DFT results

According to r²SCAN, the (001) facet of Sr3InP3 in No. 62 has a surface energy per unit area of 0.6 J m⁻².
According to r²SCAN, the (130) facet of RbVO3 in No. 57 has a surface energy per unit area of 0.3 J m⁻².